Computed values

Q: What does r²SCAN give for Zr4Ti2NbMoSi8 (space group Cm) (remark: doubtful: it includes the strain energy of another functional's geometry)?
A: The energy of mixing from Zr2TiMoSi4 and Zr2TiNbSi4 in the Pm structure is 1.063 meV/atom.